First-principles data

Crystal & Case & Method & Remark & Stable charge state at the VBM of Si$_{0.5}$Ge$_{0.5}$ [e] & q (E$_F$ at Si$_{0.5}$Ge$_{0.5}$ CBM) [e] \\
\hline
interstitial H near SiO$_2$ on Si-strained Si$_{0.5}$Ge$_{0.5}$(001) & 5.4 Å into the amorphous SiO2 from interface 1, bonded to 1 O at charge +1, bonded to 1 Si at charge -1 & TASK & one site in one model; shallow levels aren't counted; its depth differs with its charge & 1 & -1 \\